- SnBe2SiAs4 in No. 7: HSE06 calculated E_gap 1.45 eV